Calculations on the 8-formula-unit SrTiO₃ perovskite supercell with 4 Ba substituted for Sr (one quasi-random cell, (001) film clamped to the lattice of SrVO3, space group P42mc, pseudocubic axes a ≤ b, single domain at 0 K and fixed strain) with DFT (LDA) (remark: the same calculation in r2SCAN+rVV10 missed its lab check; for one orientation of the dopants; the cell is polar, so this may be a frozen ferroelectric's response; omits the quantum motion that keeps real SrTiO3 non-polar) yield an orientationally averaged static dielectric constant of 43.0, a static dielectric constant perpendicular to the film of 25.1, a static κ along the a axis of 51.9, a static dielectric tensor component ε_bb of 51.9 and an ε_c(0) of 25.1.
With DFT-PBEsol, we obtain for the P21/c polymorph of ZrO₂ with an overall cation-site La occupancy of 12.5%, a compensating O-site vacancy fraction of 3.12% and the dopants ordered to fill contiguous cation planes one at a time, perpendicular to the polar polymorph's c axis (σ = 0, Zr₂₈La₄O₆₂ supercell) an average low-frequency dielectric constant at constant strain of 23.4, a minimum principal static dielectric constant (clamped, constant strain) of 19.9, an intermediate principal static dielectric constant (strain-clamped) of 24.1 and an ε_max^S (static, largest principal value) of 26.1.
Calculations on monoclinic (P21/c) ZrO2 with Al on 12.5% of the cation sites and Nb on 12.5% of the cation sites (stress-free, one quasi-random Zr24Al4Nb4O64 cell) with hybrid DFT (HSE06) yield an average low-frequency dielectric constant at constant strain of 20.3, a minimum principal static dielectric constant (clamped, constant strain) of 16.7, an intermediate principal static dielectric constant (strain-clamped) of 20.9 and an ε_max^S (static, largest principal value) of 23.4.
With DFT (LDA), we obtain for polar orthorhombic (Pca21) ZrO2 ((101) film at -1% biaxial strain) (remark: not checked against measurements) an average low-frequency dielectric constant at constant strain of 23.9, an out-of-plane static relative permittivity of the film, strain-clamped of 23.5, a direction-averaged optical permittivity of 5.51, a low-frequency dielectric constant along [100], the long axis, at constant strain of 20.9, a b-axis static k value at fixed strain of 25.5 and a low-frequency dielectric constant along [001], the polar axis, at constant strain of 25.2.
Calculations on Si:HfO₂, tetragonal P42/nmc, 6.25% cation-site substitution, dopants ordered into adjacent cation planes in turn perpendicular to the polar-phase b axis (σ = 0, Hf₃₀Si₂O₆₄ supercell) with hybrid DFT (HSE06) (remark: the same calculation in r2SCAN+rVV10 missed its lab check; the tetragonal cell is distorted, and is tetragonal only on average; functionals disagree widely) yield an average low-frequency dielectric constant at constant strain of 24.5, a minimum principal static dielectric constant (clamped, constant strain) of 16.9, an intermediate principal static dielectric constant (strain-clamped) of 23.6 and an ε_max^S (static, largest principal value) of 32.9.
Calculations on polar orthorhombic (Pca21) Hf0.5Zr0.5O2 with Cd on 6.25% of the cation sites and compensating vacancies on 3.12% of the O sites (stress-free, one quasi-random Hf15Zr15Cd2O62 cell) with r2SCAN+rVV10 yield an average low-frequency dielectric constant at constant strain of 22.5, a low-frequency dielectric constant along [100], the long axis, at constant strain of 20.0, a b-axis static k value at fixed strain of 23.2 and a low-frequency dielectric constant along [001], the polar axis, at constant strain of 24.2.
With r2SCAN+rVV10, we obtain for Ti-doped monoclinic HfO₂ (P21/c) with 25% of cation sites substituted (cell and ions relaxed to zero stress, single Hf₂₄Ti₈O₆₄ SQS cell) an average low-frequency dielectric constant at constant strain of 21.8, a minimum principal static dielectric constant (clamped, constant strain) of 16.4, an intermediate principal static dielectric constant (strain-clamped) of 22.8 and an ε_max^S (static, largest principal value) of 26.3.
Calculations on polar orthorhombic (Pca21) ZrO2 with Sr on 3.12% of the cation sites and compensating vacancies on 1.56% of the O sites ((111) film at -1% biaxial strain, one quasi-random Zr31SrO63 cell) with r2SCAN+rVV10 (remark: not checked against measurements) yield an average low-frequency dielectric constant at constant strain of 24.5, an out-of-plane static relative permittivity of the film, strain-clamped of 25.5, a direction-averaged optical permittivity of 5.00, a low-frequency dielectric constant along [100], the long axis, at constant strain of 21.0, a b-axis static k value at fixed strain of 25.3 and a low-frequency dielectric constant along [001], the polar axis, at constant strain of 27.2.
With r2SCAN+rVV10, we obtain for Ag-doped m-ZrO₂ (P21/c), 6.25 cat% Ag, with 4.69% compensating O vacancies (cell and ions relaxed to zero stress, single Zr₃₀Ag₂O₆₁ SQS cell) an average low-frequency dielectric constant at constant strain of 19.0, a minimum principal static dielectric constant (clamped, constant strain) of 16.2, an intermediate principal static dielectric constant (strain-clamped) of 20.0 and an ε_max^S (static, largest principal value) of 20.9.
Calculations on tetragonal P42/nmc ZrO₂ with B substituting 6.25% of the cation sites and charge-compensating vacancies on 1.56% of the O sites (cell and ions relaxed to zero stress, single Zr₃₀B₂O₆₃ SQS cell) with r2SCAN+rVV10 (remark: this method missed its lab check; the tetragonal cell is distorted, and is tetragonal only on average) yield an average low-frequency dielectric constant at constant strain of 29.9, a minimum principal static dielectric constant (clamped, constant strain) of 26.1, an intermediate principal static dielectric constant (strain-clamped) of 29.7 and an ε_max^S (static, largest principal value) of 34.0.
With DFT (LDA), we obtain for monoclinic (P21/c) ZrO2 with Ga on 6.25% of the cation sites and Nb on 6.25% of the cation sites (stress-free, one quasi-random Zr28Ga2Nb2O64 cell) an average low-frequency dielectric constant at constant strain of 20.5, a minimum principal static dielectric constant (clamped, constant strain) of 16.7, an intermediate principal static dielectric constant (strain-clamped) of 21.5 and an ε_max^S (static, largest principal value) of 23.2.
Calculations on rutile-phase TiO₂ containing 2 Al in place of Ti and 1 vacant O site per 16 formula units (RuO₂-clamped (101) epitaxial film, most stable arrangement identified, space group P1, ideal rutile axis convention, fixed-strain monodomain values at 0 K) with r2SCAN+rVV10 with PBEsol's Born charges and ε∞ (remark: this method missed its lab check; the rutile cell can't hold a distortion that may lower it; functionals disagree over twofold along one direction; for one orientation of the dopants; the cell is polar, so this may be a frozen ferroelectric's response; undoped rutile TiO2 comes out much too soft) yield an orientationally averaged static dielectric constant of 184, a static dielectric constant perpendicular to the film of 322, a static κ along the a axis of 83.2, a static dielectric tensor component ε_bb of 71.8 and an ε_c(0) of 396.
With DFT-PBEsol, we obtain for Al–Y co-doped polar o-phase Hf₀.₅Zr₀.₅O₂ (Pca2_1) with Al on 6.25% and Y on 6.25% of cation sites, compensated by vacancies on 3.12% of O sites (cell and ions relaxed to zero stress, single Hf₁₄Zr₁₄Al₂Y₂O₆₂ SQS cell) an average low-frequency dielectric constant at constant strain of 26.6, a low-frequency dielectric constant along [100], the long axis, at constant strain of 21.6, a b-axis static k value at fixed strain of 27.2 and a low-frequency dielectric constant along [001], the polar axis, at constant strain of 31.1.
Calculations on monoclinic (P21/c) HfO2 with Sc on 3.12% of the cation sites and H on 1.56% of the anion sites (stress-free, one quasi-random Hf31ScO63H cell) with DFT (r2SCAN) yield an average low-frequency dielectric constant at constant strain of 17.4, a minimum principal static dielectric constant (clamped, constant strain) of 14.5, an intermediate principal static dielectric constant (strain-clamped) of 18.1 and an ε_max^S (static, largest principal value) of 19.7.
Calculations on polar orthorhombic (Pca21) Hf0.5Zr0.5O2 with Ga on 6.25% of the cation sites and compensating vacancies on 1.56% of the O sites ((001) film at -2% biaxial strain, one quasi-random Hf15Zr15Ga2O63 cell) with DFT (LDA) (remark: not checked against measurements) yield an average low-frequency dielectric constant at constant strain of 23.3, an out-of-plane static relative permittivity of the film, strain-clamped of 27.4, a direction-averaged optical permittivity of 5.28, a low-frequency dielectric constant along [100], the long axis, at constant strain of 19.3, a b-axis static k value at fixed strain of 23.3 and a low-frequency dielectric constant along [001], the polar axis, at constant strain of 27.4.
Calculations on polar o-phase Hf₀.₅Zr₀.₅O₂ (Pca2_1) doped with Sc on 6.25% of cation sites, with 1.56% of the O sites vacant for charge compensation and a further 3.12% vacant uncompensated (cell and ions relaxed to zero stress, single Hf₁₅Zr₁₅Sc₂O₆₁ SQS cell) with DFT (LDA) (remark: not checked against measurements) yield an average low-frequency dielectric constant at constant strain of 23.2, a direction-averaged optical permittivity of 5.81, a low-frequency dielectric constant along [100], the long axis, at constant strain of 20.2, a b-axis static k value at fixed strain of 24.5 and a low-frequency dielectric constant along [001], the polar axis, at constant strain of 24.7.
With DFT (r2SCAN), we obtain for Sc-doped m-HfO₂ (P21/c), 6.25 cat% Sc, with 1.56% compensating O vacancies (in-plane cell vectors of the polar phase's (111) plane scaled by -3% biaxial strain, own orientation of lowest energy, one special quasi-random Hf₃₀Sc₂O₆₃ cell) (remark: not checked against measurements; the monoclinic phase is strongly distorted) an average low-frequency dielectric constant at constant strain of 19.1, a clamped out-of-plane static permittivity, long axis ≈55° and twofold axis ≈55° from the film normal, normal within its acute angle of 18.5, a direction-averaged optical permittivity of 4.52, a minimum principal static dielectric constant (clamped, constant strain) of 14.8, an intermediate principal static dielectric constant (strain-clamped) of 18.9 and an ε_max^S (static, largest principal value) of 23.6.
With DFT-PBEsol, we obtain for monoclinic (P21/c) ZrO2 with La on 6.25% of the cation sites, compensating vacancies on 1.56% of the O sites and uncompensated vacancies on 1.56% of the O sites (stress-free, one quasi-random Zr30La2O62 cell) (remark: not checked against measurements; the gap is narrow, which makes responses unsure) an average low-frequency dielectric constant at constant strain of 23.4, a direction-averaged optical permittivity of 6.62, a minimum principal static dielectric constant (clamped, constant strain) of 18.6, an intermediate principal static dielectric constant (strain-clamped) of 23.8 and an ε_max^S (static, largest principal value) of 27.7.
With DFT-PBEsol, we obtain for tetragonal (P42/nmc) Hf0.5Zr0.5O2 with Y on 6.25% of the cation sites, Gd on 6.25% of the cation sites and compensating vacancies on 3.12% of the O sites (stress-free, one quasi-random Hf14Zr14Y2Gd2O62 cell) (remark: the same calculation in r2SCAN+rVV10 missed its lab check; the tetragonal cell is distorted, and is tetragonal only on average; nearer to cubic than to tetragonal) an average low-frequency dielectric constant at constant strain of 31.6, a minimum principal static dielectric constant (clamped, constant strain) of 27.3, an intermediate principal static dielectric constant (strain-clamped) of 32.6 and an ε_max^S (static, largest principal value) of 35.1.
Calculations on C-doped monoclinic Hf₀.₅Zr₀.₅O₂ (P21/c) with 3.12% of cation sites substituted (cell and ions relaxed to zero stress, single Zr₁₆Hf₁₅CO₆₄ SQS cell) with DFT (r2SCAN) yield an average low-frequency dielectric constant at constant strain of 18.2, a minimum principal static dielectric constant (clamped, constant strain) of 15.5, an intermediate principal static dielectric constant (strain-clamped) of 19.0 and an ε_max^S (static, largest principal value) of 20.0.
Calculations on Ti-doped monoclinic HfO₂ (P21/c) with 3.12% of cation sites substituted (cell and ions relaxed to zero stress, single Hf₃₁TiO₆₄ SQS cell) with DFT (LDA) yield an average low-frequency dielectric constant at constant strain of 18.0, a minimum principal static dielectric constant (clamped, constant strain) of 14.5, an intermediate principal static dielectric constant (strain-clamped) of 18.7 and an ε_max^S (static, largest principal value) of 20.9.
Calculations on Cr-substituted polar orthorhombic HfO₂ with Cr on 12.5% of cation sites and 3.12% of the O sites vacant to compensate it (cell and ions relaxed to zero stress, single Hf₂₈Cr₄O₆₂ SQS cell) with DFT-PBEsol yield an average low-frequency dielectric constant at constant strain of 22.1, a low-frequency dielectric constant along [100], the long axis, at constant strain of 20.4, a b-axis static k value at fixed strain of 22.8 and a low-frequency dielectric constant along [001], the polar axis, at constant strain of 23.1.
Calculations on ZrO₂:Y,Nb (6.25 and 6.25 cat%, respectively) in the monoclinic P21/c phase (cell and ions relaxed to zero stress, single Zr₂₈Y₂Nb₂O₆₄ SQS cell) with DFT (r2SCAN) yield an average low-frequency dielectric constant at constant strain of 21.0, a minimum principal static dielectric constant (clamped, constant strain) of 17.0, an intermediate principal static dielectric constant (strain-clamped) of 22.2 and an ε_max^S (static, largest principal value) of 23.9.
With DFT-PBEsol, we obtain for polar orthorhombic (Pca21) Hf0.5Zr0.5O2 with Ga on 12.5% of the cation sites and compensating vacancies on 3.12% of the O sites (stress-free, one quasi-random Hf14Zr14Ga4O62 cell) an average low-frequency dielectric constant at constant strain of 25.6, a low-frequency dielectric constant along [100], the long axis, at constant strain of 21.0, a b-axis static k value at fixed strain of 26.2 and a low-frequency dielectric constant along [001], the polar axis, at constant strain of 29.7.
With r2SCAN+rVV10, we obtain for tetragonal (P42/nmc) Hf0.5Zr0.5O2 with Sr on 3.12% of the cation sites and compensating vacancies on 1.56% of the O sites (clamped to the polar phase's (001) plane at -2% biaxial strain, in its own lowest orientation, one quasi-random Zr16Hf15SrO63 cell) (remark: this method missed its lab check; linear only in small fields) an average low-frequency dielectric constant at constant strain of 51.1, a static dielectric constant ε_33 along the film normal (fixed strain, 4-fold axis along the normal) of 21.8, a minimum principal static dielectric constant (clamped, constant strain) of 21.4, an intermediate principal static dielectric constant (strain-clamped) of 57.3 and an ε_max^S (static, largest principal value) of 74.7.
Calculations on polar orthorhombic (Pca21) HfO2 with Al on 12.5% of the cation sites, Ti on 6.25% of the cation sites and compensating vacancies on 3.12% of the O sites (stress-free, one quasi-random Hf26Al4Ti2O62 cell) with DFT (r2SCAN) (remark: the polar phase is strongly distorted) yield an average low-frequency dielectric constant at constant strain of 28.4, a low-frequency dielectric constant along [100], the long axis, at constant strain of 19.8, a b-axis static k value at fixed strain of 27.8 and a low-frequency dielectric constant along [001], the polar axis, at constant strain of 37.5.
Calculations on perovskite (CaTiO₃)_8 containing 6 Ca-site La and 6 Ti-site Al (one quasi-random cell, stress-free, space group Amm2, pseudocubic axes a ≤ b ≤ c, single domain at 0 K and fixed strain) with DFT (LDA) (remark: the same calculation in r2SCAN+rVV10 missed its lab check; r2SCAN+rVV10 overestimates undoped CaTiO3's permittivity) yield an orientationally averaged static dielectric constant of 32.5, a static κ along the a axis of 37.1, a static dielectric tensor component ε_bb of 30.1 and an ε_c(0) of 30.1.
Calculations on TiO₂ in its rutile form ((001)-oriented single-domain P42/mnm film, biaxial misfit strain u_m = -2%, parent rutile axes ordered a ≤ b, 0 K, fixed-strain boundary conditions) with DFT (LDA) (remark: the same calculation in r2SCAN+rVV10 missed its lab check; undoped rutile TiO2 comes out much too soft) yield an orientationally averaged static dielectric constant of 171, a static dielectric constant perpendicular to the film of 219, a static κ along the a axis of 147, a static dielectric tensor component ε_bb of 147 and an ε_c(0) of 219.
With r2SCAN+rVV10, we obtain for cerium-doped Hf₀.₅Zr₀.₅O₂ in the polar Pca2_1 phase, Ce on 12.5% of cation sites ((001) film, -2% biaxial strain, one Hf₁₄Zr₁₄Ce₄O₆₄ SQS) (remark: not checked against measurements) an average low-frequency dielectric constant at constant strain of 24.0, an out-of-plane static relative permittivity of the film, strain-clamped of 26.9, a direction-averaged optical permittivity of 5.17, a low-frequency dielectric constant along [100], the long axis, at constant strain of 20.7, a b-axis static k value at fixed strain of 24.4 and a low-frequency dielectric constant along [001], the polar axis, at constant strain of 26.9.
With r2SCAN+rVV10 with PBEsol's Born charges and ε∞, we obtain for Ruddlesden-Popper Sr2TiO4 with 2 Al for Ti and 1 O vacancy in 4 formula units (lowest arrangement found, stress-free, space group Cmmm, the ideal Ruddlesden-Popper cell's axes a ≤ b, single domain at 0 K and fixed strain) (remark: this method missed its lab check) an orientationally averaged static dielectric constant of 30.5, a static κ along the a axis of 39.3, a static dielectric tensor component ε_bb of 39.1 and an ε_c(0) of 13.3.
With DFT-PBEsol, we obtain for Er-substituted polar orthorhombic Hf₀.₅Zr₀.₅O₂ with Er on 6.25% of cation sites and 1.56% of the O sites vacant to compensate it ((111) film, -2% biaxial strain, one Hf₁₅Zr₁₅Er₂O₆₃ SQS) (remark: not checked against measurements) an average low-frequency dielectric constant at constant strain of 23.2, an out-of-plane static relative permittivity of the film, strain-clamped of 23.9, a direction-averaged optical permittivity of 5.26, a low-frequency dielectric constant along [100], the long axis, at constant strain of 20.0, a b-axis static k value at fixed strain of 24.5 and a low-frequency dielectric constant along [001], the polar axis, at constant strain of 25.0.
With r2SCAN+rVV10 with PBEsol's Born charges and ε∞, we obtain for perovskite-structured SrTiO₃ ((110) film at -0.5% biaxial strain, space group Cm, pseudocubic axes a ≤ b, single domain at 0 K and fixed strain) (remark: this method missed its lab check; a very soft mode makes the permittivity uncertain normal to the film; functionals disagree on whether it's polar; the cell is polar, so this may be a frozen ferroelectric's response; its symmetry isn't settled; omits the quantum motion that keeps real SrTiO3 non-polar) an orientationally averaged static dielectric constant of 1170, a static dielectric constant perpendicular to the film of 840, a static κ along the a axis of 1400, a static dielectric tensor component ε_bb of 1270 and an ε_c(0) of 830.